{"compound": "MgO (magnesium oxide)", "system": "Sr substituting for Mg (Sr_Mg), 1 × 10²⁰ neutral defects per cubic centimeter", "method": "r2SCAN + T-matrix and Boltzmann transport", "remark": "this method missed its lab check", "mean phonon-defect scattering rate at 2 THz (force-constant perturbation only) [ns⁻¹]": 0.32, "mean phonon-defect scattering rate at 3 THz (force-constant perturbation only) [ns⁻¹]": 1.6, "mean phonon-defect scattering rate at 4 THz (force-constant perturbation only) [ns⁻¹]": 5.2, "mean phonon-defect scattering rate at 6 THz (force-constant perturbation only) [ns⁻¹]": 36, "mean phonon-defect scattering rate at 8 THz (force-constant perturbation only) [ns⁻¹]": 110, "mean phonon-defect scattering rate at 12 THz (force-constant perturbation only) [ns⁻¹]": 180}
{"compound": "C (carbon)", "space_group": "Fd-3m, #227", "system": "Zn interstitial (Zn_i), 1 × 10²⁰ neutral defects per cubic centimeter", "method": "HSE06 (partly with r2SCAN force constants) + T-matrix and Boltzmann transport", "remark": "the same calculation in r2SCAN missed its lab check; from a small supercell, whose images affect the defect strongly", "mean phonon-defect scattering rate at 4 THz (force-constant perturbation only) [ns⁻¹]": 0.68, "mean phonon-defect scattering rate at 6 THz (force-constant perturbation only) [ns⁻¹]": 3.9, "mean phonon-defect scattering rate at 8 THz (force-constant perturbation only) [ns⁻¹]": 16, "mean phonon-defect scattering rate at 12 THz (force-constant perturbation only) [ns⁻¹]": 250, "mean phonon-defect scattering rate at 16 THz (force-constant perturbation only) [ns⁻¹]": 210, "mean phonon-defect scattering rate at 24 THz (force-constant perturbation only) [ns⁻¹]": 150}
{"compound": "BN (boron nitride)", "space_group": "F-43m, #216", "system": "P substituting for B (P_B), defect charge +1, spin moment 1 μB, 1×10²⁰ defects per cm³, phonon-electron scattering not included", "method": "PBEsol (partly with r2SCAN force constants) + T-matrix and Boltzmann transport", "remark": "the same calculation in r2SCAN missed its lab check on dopants that give free carriers; the defect's scattering is probably a little low; leaves out scattering by the defect's spin or reorientation", "mean phonon-defect scattering rate at 3 THz (force-constant perturbation only) [ns⁻¹]": 0.051, "mean phonon-defect scattering rate at 4 THz (force-constant perturbation only) [ns⁻¹]": 0.17, "mean phonon-defect scattering rate at 6 THz (force-constant perturbation only) [ns⁻¹]": 0.94, "mean phonon-defect scattering rate at 8 THz (force-constant perturbation only) [ns⁻¹]": 3.4, "mean phonon-defect scattering rate at 12 THz (force-constant perturbation only) [ns⁻¹]": 31, "mean phonon-defect scattering rate at 16 THz (force-constant perturbation only) [ns⁻¹]": 85}
{"compound": "β-silicon nitride", "system": "Au substituting for Si (Au_Si), charge state -3, off-center Au, free-carrier scattering neglected, defect concentration 1×10²⁰ cm⁻³", "method": "r2SCAN + T-matrix and Boltzmann transport", "remark": "this method missed its lab check on dopants that give free carriers; the defect's scattering is probably a little low; this method makes the pure crystal's conductivity far too high", "mean phonon-defect scattering rate at 2 THz (force-constant perturbation only) [ns⁻¹]": 3.3, "mean phonon-defect scattering rate at 3 THz (force-constant perturbation only) [ns⁻¹]": 70, "mean phonon-defect scattering rate at 4 THz (force-constant perturbation only) [ns⁻¹]": 210, "mean phonon-defect scattering rate at 6 THz (force-constant perturbation only) [ns⁻¹]": 260, "mean phonon-defect scattering rate at 8 THz (force-constant perturbation only) [ns⁻¹]": 250, "mean phonon-defect scattering rate at 12 THz (force-constant perturbation only) [ns⁻¹]": 220}
{"compound": "AlN (aluminum nitride)", "system": "In substituting for Al (In_Al), 1 × 10²⁰ neutral defects per cubic centimeter", "method": "PBEsol (partly with r2SCAN force constants) + T-matrix and Boltzmann transport", "remark": "the same calculation in r2SCAN missed its lab check", "mean phonon-defect scattering rate at 2 THz (force-constant perturbation only) [ns⁻¹]": 0.085, "mean phonon-defect scattering rate at 3 THz (force-constant perturbation only) [ns⁻¹]": 0.56, "mean phonon-defect scattering rate at 4 THz (force-constant perturbation only) [ns⁻¹]": 2.5, "mean phonon-defect scattering rate at 6 THz (force-constant perturbation only) [ns⁻¹]": 55, "mean phonon-defect scattering rate at 8 THz (force-constant perturbation only) [ns⁻¹]": 49, "mean phonon-defect scattering rate at 12 THz (force-constant perturbation only) [ns⁻¹]": 17}
{"compound": "ZnO (zinc oxide)", "system": "As substituting for Zn (As_Zn), charge state +1, free-carrier scattering neglected, defect concentration 1 × 10²⁰ cm⁻³", "method": "PBEsol (partly with r2SCAN force constants) + T-matrix and Boltzmann transport", "remark": "the same calculation in r2SCAN missed its lab check on dopants that give free carriers; the defect's scattering is probably a little low; rough, as an atom is too loosely held to be harmonic; rough, as it relaxed to another structure than r2SCAN's; that move may be an artifact of one k-point", "mean phonon-defect scattering rate at 1.5 THz (force-constant perturbation only) [ns⁻¹]": 92, "mean phonon-defect scattering rate at 2 THz (force-constant perturbation only) [ns⁻¹]": 50, "mean phonon-defect scattering rate at 3 THz (force-constant perturbation only) [ns⁻¹]": 54, "mean phonon-defect scattering rate at 4 THz (force-constant perturbation only) [ns⁻¹]": 50}
{"compound": "3C-SiC", "space_group": "F-43m", "system": "Sc on C's site, charge +3, Sc relaxed off the site, like an interstitial beside a vacancy, no free-carrier scattering, 1e20 defects/cm³", "method": "r2SCAN + T-matrix and Boltzmann transport", "remark": "this method missed its lab check on dopants that give free carriers; the defect's scattering is probably a little low; rough, as an atom is too loosely held to be harmonic", "mean phonon-defect scattering rate at 2 THz (force-constant perturbation only) [ns⁻¹]": 190, "mean phonon-defect scattering rate at 3 THz (force-constant perturbation only) [ns⁻¹]": 3.9, "mean phonon-defect scattering rate at 4 THz (force-constant perturbation only) [ns⁻¹]": 9.2, "mean phonon-defect scattering rate at 6 THz (force-constant perturbation only) [ns⁻¹]": 100, "mean phonon-defect scattering rate at 8 THz (force-constant perturbation only) [ns⁻¹]": 230, "mean phonon-defect scattering rate at 12 THz (force-constant perturbation only) [ns⁻¹]": 160}
{"compound": "ZnInGaO4 (indium gallium zinc oxide)", "space_group": "R3m, #160", "system": "As substituting for In (As_In), ordered cell, defect charge +2, defect density 1e20 cm⁻³, scattering by free carriers not included", "method": "HSE06 (partly with r2SCAN force constants) + T-matrix and Boltzmann transport", "remark": "the same calculation in r2SCAN missed its lab check on dopants that give free carriers; the defect's scattering is probably a little low; the real, disordered material conducts heat much less well", "mean phonon-defect scattering rate at 0.5 THz (force-constant perturbation only) [ns⁻¹]": 0.018, "mean phonon-defect scattering rate at 1 THz (force-constant perturbation only) [ns⁻¹]": 0.25, "mean phonon-defect scattering rate at 1.5 THz (force-constant perturbation only) [ns⁻¹]": 1.2, "mean phonon-defect scattering rate at 2 THz (force-constant perturbation only) [ns⁻¹]": 4.5, "mean phonon-defect scattering rate at 3 THz (force-constant perturbation only) [ns⁻¹]": 65, "mean phonon-defect scattering rate at 4 THz (force-constant perturbation only) [ns⁻¹]": 82}
{"compound": "GaAs (gallium arsenide)", "system": "Cu interstitial (Cu_i), charge state +1, free-carrier scattering neglected, defect concentration 1 × 10²⁰ cm⁻³", "method": "PBEsol (partly with r2SCAN force constants) + T-matrix and Boltzmann transport", "remark": "the same calculation in r2SCAN missed its lab check on dopants that give free carriers; the defect's scattering is probably a little low; rough, as an atom is too loosely held to be harmonic; rough, as it relaxed to another structure than r2SCAN's; that move may be an artifact of one k-point", "mean phonon-defect scattering rate at 0.5 THz (force-constant perturbation only) [ns⁻¹]": 0.078, "mean phonon-defect scattering rate at 1 THz (force-constant perturbation only) [ns⁻¹]": 3.0, "mean phonon-defect scattering rate at 1.5 THz (force-constant perturbation only) [ns⁻¹]": 140, "mean phonon-defect scattering rate at 2 THz (force-constant perturbation only) [ns⁻¹]": 69, "mean phonon-defect scattering rate at 3 THz (force-constant perturbation only) [ns⁻¹]": 30, "mean phonon-defect scattering rate at 4 THz (force-constant perturbation only) [ns⁻¹]": 25}
{"compound": "monoclinic zirconia", "space_group": "P2_1/c, #14", "system": "Sn substituting for Zr (Sn_Zr), 1 × 10²⁰ neutral defects per cubic centimeter", "method": "r2SCAN + T-matrix and Boltzmann transport", "remark": "this method missed its lab check; the host's anharmonic force constants fit less well than usual", "mean phonon-defect scattering rate at 1.5 THz (force-constant perturbation only) [ns⁻¹]": 1.7, "mean phonon-defect scattering rate at 2 THz (force-constant perturbation only) [ns⁻¹]": 6.5, "mean phonon-defect scattering rate at 3 THz (force-constant perturbation only) [ns⁻¹]": 48, "mean phonon-defect scattering rate at 4 THz (force-constant perturbation only) [ns⁻¹]": 30, "mean phonon-defect scattering rate at 6 THz (force-constant perturbation only) [ns⁻¹]": 22, "mean phonon-defect scattering rate at 8 THz (force-constant perturbation only) [ns⁻¹]": 33}
{"compound": "GaP (gallium phosphide)", "system": "Mo substituting for Ga (Mo_Ga), defect density 1e20 cm-3, +1 charge state, 2 unpaired spins, electron-phonon scattering not included", "method": "PBEsol (partly with r2SCAN force constants) + T-matrix and Boltzmann transport", "remark": "the same calculation in r2SCAN missed its lab check on dopants that give free carriers; the defect's scattering is probably a little low; leaves out scattering by the defect's spin or reorientation; from a small supercell, whose images affect the defect strongly", "mean phonon-defect scattering rate at 0.5 THz (force-constant perturbation only) [ns⁻¹]": 0.0091, "mean phonon-defect scattering rate at 1 THz (force-constant perturbation only) [ns⁻¹]": 0.18, "mean phonon-defect scattering rate at 1.5 THz (force-constant perturbation only) [ns⁻¹]": 1.4, "mean phonon-defect scattering rate at 2 THz (force-constant perturbation only) [ns⁻¹]": 7.4, "mean phonon-defect scattering rate at 3 THz (force-constant perturbation only) [ns⁻¹]": 34}
{"compound": "beta-gallium oxide", "system": "As substituting for Ga (As_Ga), octahedral Ga position, defect charge +2, N_defect = 1 x 10^20 cm^-3, carrier scattering of phonons omitted", "method": "r2SCAN + T-matrix and Boltzmann transport", "remark": "this method missed its lab check on dopants that give free carriers; the defect's scattering is probably a little low; the longest shear waves are probably too slow", "mean phonon-defect scattering rate at 1 THz (force-constant perturbation only) [ns⁻¹]": 0.12}
{"compound": "rutile tin dioxide", "system": "Li substituting for Sn (Li_Sn), charge state -3, free-carrier scattering neglected, defect concentration 1 × 10²⁰ cm⁻³", "method": "HSE06 (partly with r2SCAN force constants) + T-matrix and Boltzmann transport", "remark": "the same calculation in r2SCAN missed its lab check on dopants that give free carriers; the defect's scattering is probably a little low", "mean phonon-defect scattering rate at 1.5 THz (force-constant perturbation only) [ns⁻¹]": 20, "mean phonon-defect scattering rate at 2 THz (force-constant perturbation only) [ns⁻¹]": 88, "mean phonon-defect scattering rate at 3 THz (force-constant perturbation only) [ns⁻¹]": 85, "mean phonon-defect scattering rate at 4 THz (force-constant perturbation only) [ns⁻¹]": 95, "mean phonon-defect scattering rate at 6 THz (force-constant perturbation only) [ns⁻¹]": 150, "mean phonon-defect scattering rate at 8 THz (force-constant perturbation only) [ns⁻¹]": 110}
{"compound": "monoclinic hafnium oxide", "system": "vanadium substituting for Hf, charge state +1, free-carrier scattering neglected, defect concentration 1 × 10²⁰ cm⁻³", "method": "r2SCAN + T-matrix and Boltzmann transport", "remark": "this method missed its lab check on dopants that give free carriers; the defect's scattering is probably a little low; the host's anharmonic force constants fit less well than usual", "mean phonon-defect scattering rate at 1.5 THz (force-constant perturbation only) [ns⁻¹]": 6.2, "mean phonon-defect scattering rate at 2 THz (force-constant perturbation only) [ns⁻¹]": 40, "mean phonon-defect scattering rate at 3 THz (force-constant perturbation only) [ns⁻¹]": 75, "mean phonon-defect scattering rate at 4 THz (force-constant perturbation only) [ns⁻¹]": 64, "mean phonon-defect scattering rate at 6 THz (force-constant perturbation only) [ns⁻¹]": 78, "mean phonon-defect scattering rate at 8 THz (force-constant perturbation only) [ns⁻¹]": 110}
{"compound": "wurtzite InN", "space_group": "P63mc", "system": "O on N's site, charge +1, no free-carrier scattering, 1e20 defects/cm³", "method": "r2SCAN + T-matrix and Boltzmann transport", "remark": "this method missed its lab check on dopants that give free carriers; the defect's scattering is probably a little low", "mean phonon-defect scattering rate at 0.5 THz (force-constant perturbation only) [ns⁻¹]": 0.0013, "mean phonon-defect scattering rate at 1 THz (force-constant perturbation only) [ns⁻¹]": 0.030, "mean phonon-defect scattering rate at 1.5 THz (force-constant perturbation only) [ns⁻¹]": 0.20, "mean phonon-defect scattering rate at 2 THz (force-constant perturbation only) [ns⁻¹]": 0.90, "mean phonon-defect scattering rate at 3 THz (force-constant perturbation only) [ns⁻¹]": 8.7, "mean phonon-defect scattering rate at 4 THz (force-constant perturbation only) [ns⁻¹]": 6.7}
{"compound": "cubic boron phosphide", "system": "Ge substituting for P (Ge_P), charge state -1, free-carrier scattering neglected, defect concentration 1 × 10²⁰ cm⁻³", "method": "r2SCAN + T-matrix and Boltzmann transport", "remark": "this method missed its lab check on dopants that give free carriers", "mean phonon-defect scattering rate at 1.5 THz (force-constant perturbation only) [ns⁻¹]": 0.0019, "mean phonon-defect scattering rate at 2 THz (force-constant perturbation only) [ns⁻¹]": 0.0059, "mean phonon-defect scattering rate at 3 THz (force-constant perturbation only) [ns⁻¹]": 0.029, "mean phonon-defect scattering rate at 4 THz (force-constant perturbation only) [ns⁻¹]": 0.11, "mean phonon-defect scattering rate at 6 THz (force-constant perturbation only) [ns⁻¹]": 1.6, "mean phonon-defect scattering rate at 8 THz (force-constant perturbation only) [ns⁻¹]": 14}
{"compound": "GaN (gallium nitride)", "system": "Na substituting for Ga (Na_Ga), charge state -2, free-carrier scattering neglected, defect concentration 1 × 10²⁰ cm⁻³", "method": "r2SCAN + T-matrix and Boltzmann transport", "remark": "this method missed its lab check on dopants that give free carriers; the defect's scattering is probably a little low", "mean phonon-defect scattering rate at 1 THz (force-constant perturbation only) [ns⁻¹]": 0.12, "mean phonon-defect scattering rate at 1.5 THz (force-constant perturbation only) [ns⁻¹]": 0.65, "mean phonon-defect scattering rate at 2 THz (force-constant perturbation only) [ns⁻¹]": 2.4, "mean phonon-defect scattering rate at 3 THz (force-constant perturbation only) [ns⁻¹]": 48, "mean phonon-defect scattering rate at 4 THz (force-constant perturbation only) [ns⁻¹]": 88, "mean phonon-defect scattering rate at 6 THz (force-constant perturbation only) [ns⁻¹]": 60}
{"compound": "alpha-alumina", "space_group": "R-3c, #167", "system": "Fe substituting for Al (Fe_Al), 1×10^20 uncharged defects per cm³, each with 5 unpaired electrons", "method": "HSE06 (partly with r2SCAN force constants) + T-matrix and Boltzmann transport", "remark": "the same calculation in r2SCAN missed its lab check; leaves out scattering by the defect's spin or reorientation", "mean phonon-defect scattering rate at 2 THz (force-constant perturbation only) [ns⁻¹]": 0.040, "mean phonon-defect scattering rate at 3 THz (force-constant perturbation only) [ns⁻¹]": 0.21, "mean phonon-defect scattering rate at 4 THz (force-constant perturbation only) [ns⁻¹]": 0.74, "mean phonon-defect scattering rate at 6 THz (force-constant perturbation only) [ns⁻¹]": 6.0, "mean phonon-defect scattering rate at 8 THz (force-constant perturbation only) [ns⁻¹]": 28, "mean phonon-defect scattering rate at 12 THz (force-constant perturbation only) [ns⁻¹]": 38}
{"compound": "zinc blende GeSi", "space_group": "F-43m, #216", "system": "P interstitial (P_i), ordered cell, defect charge +1, defect density 1e20 cm⁻³, scattering by free carriers not included", "method": "HSE06 (partly with r2SCAN force constants) + T-matrix and Boltzmann transport", "remark": "the same calculation in r2SCAN missed its lab check on dopants that give free carriers; from a small supercell, whose images affect the defect strongly; the real, disordered material conducts heat much less well; rough, as an atom is too loosely held to be harmonic", "mean phonon-defect scattering rate at 0.5 THz (force-constant perturbation only) [ns⁻¹]": 0.0064, "mean phonon-defect scattering rate at 1 THz (force-constant perturbation only) [ns⁻¹]": 12, "mean phonon-defect scattering rate at 1.5 THz (force-constant perturbation only) [ns⁻¹]": 1.3, "mean phonon-defect scattering rate at 2 THz (force-constant perturbation only) [ns⁻¹]": 6.4, "mean phonon-defect scattering rate at 3 THz (force-constant perturbation only) [ns⁻¹]": 71, "mean phonon-defect scattering rate at 4 THz (force-constant perturbation only) [ns⁻¹]": 130}
{"compound": "InAs (indium arsenide)", "system": "Ge substituting for As (Ge_As), charge state -1, free-carrier scattering neglected, defect concentration 1 × 10²⁰ cm⁻³", "method": "r2SCAN + T-matrix and Boltzmann transport", "remark": "this method missed its lab check on dopants that give free carriers; the defect's scattering is probably a little low; the change in the bonds probably reaches beyond the atoms calculated; the host's gap nearly or wholly closes in this functional", "mean phonon-defect scattering rate at 0.5 THz (force-constant perturbation only) [ns⁻¹]": 0.0082, "mean phonon-defect scattering rate at 1 THz (force-constant perturbation only) [ns⁻¹]": 0.36, "mean phonon-defect scattering rate at 1.5 THz (force-constant perturbation only) [ns⁻¹]": 16, "mean phonon-defect scattering rate at 2 THz (force-constant perturbation only) [ns⁻¹]": 9.4}
{"compound": "diamond cubic Si", "space_group": "Fd-3m", "system": "Er on Si's site, charge -1, Er relaxed off the site, no free-carrier scattering, 1e20 defects/cm³", "method": "PBEsol (partly with r2SCAN force constants) + T-matrix and Boltzmann transport", "remark": "the same calculation in r2SCAN missed its lab check on dopants that give free carriers; from a small supercell, whose images affect the defect strongly; rough, as it relaxed to another structure than r2SCAN's; that move may be an artifact of one k-point; rough, as its distortion may be an artifact of one k-point", "mean phonon-defect scattering rate at 1 THz (force-constant perturbation only) [ns⁻¹]": 1.0, "mean phonon-defect scattering rate at 1.5 THz (force-constant perturbation only) [ns⁻¹]": 9.6, "mean phonon-defect scattering rate at 2 THz (force-constant perturbation only) [ns⁻¹]": 290, "mean phonon-defect scattering rate at 3 THz (force-constant perturbation only) [ns⁻¹]": 230, "mean phonon-defect scattering rate at 4 THz (force-constant perturbation only) [ns⁻¹]": 170, "mean phonon-defect scattering rate at 6 THz (force-constant perturbation only) [ns⁻¹]": 150}
{"compound": "cubic BAs", "space_group": "F-43m", "system": "Sb on B's site, charge +1, 1 unpaired electron, no free-carrier scattering, 1e20 defects/cm³", "method": "r2SCAN + T-matrix and Boltzmann transport", "remark": "this method missed its lab check on dopants that give free carriers; leaves out scattering by the defect's spin or reorientation", "mean phonon-defect scattering rate at 1.5 THz (force-constant perturbation only) [ns⁻¹]": 3.9, "mean phonon-defect scattering rate at 2 THz (force-constant perturbation only) [ns⁻¹]": 91, "mean phonon-defect scattering rate at 3 THz (force-constant perturbation only) [ns⁻¹]": 100, "mean phonon-defect scattering rate at 4 THz (force-constant perturbation only) [ns⁻¹]": 59, "mean phonon-defect scattering rate at 6 THz (force-constant perturbation only) [ns⁻¹]": 63, "mean phonon-defect scattering rate at 8 THz (force-constant perturbation only) [ns⁻¹]": 50}
{"compound": "rutile germanium dioxide", "system": "F substituting for O (F_O), charge state +1, free-carrier scattering neglected, defect concentration 1 × 10²⁰ cm⁻³", "method": "PBEsol (partly with r2SCAN force constants) + T-matrix and Boltzmann transport", "remark": "the same calculation in r2SCAN missed its lab check on dopants that give free carriers; the defect's scattering is probably a little low", "mean phonon-defect scattering rate at 1.5 THz (force-constant perturbation only) [ns⁻¹]": 0.13, "mean phonon-defect scattering rate at 2 THz (force-constant perturbation only) [ns⁻¹]": 0.45, "mean phonon-defect scattering rate at 3 THz (force-constant perturbation only) [ns⁻¹]": 3.1, "mean phonon-defect scattering rate at 4 THz (force-constant perturbation only) [ns⁻¹]": 15, "mean phonon-defect scattering rate at 6 THz (force-constant perturbation only) [ns⁻¹]": 29, "mean phonon-defect scattering rate at 8 THz (force-constant perturbation only) [ns⁻¹]": 41}
{"compound": "bixbyite indium oxide", "system": "Se substituting for O (Se_O), 1 × 10²⁰ neutral defects per cubic centimeter", "method": "PBEsol (partly with r2SCAN force constants) + T-matrix and Boltzmann transport", "remark": "the same calculation in r2SCAN missed its lab check", "mean phonon-defect scattering rate at 0.5 THz (force-constant perturbation only) [ns⁻¹]": 0.049, "mean phonon-defect scattering rate at 1 THz (force-constant perturbation only) [ns⁻¹]": 0.81, "mean phonon-defect scattering rate at 1.5 THz (force-constant perturbation only) [ns⁻¹]": 5.4, "mean phonon-defect scattering rate at 2 THz (force-constant perturbation only) [ns⁻¹]": 34, "mean phonon-defect scattering rate at 3 THz (force-constant perturbation only) [ns⁻¹]": 77, "mean phonon-defect scattering rate at 4 THz (force-constant perturbation only) [ns⁻¹]": 74}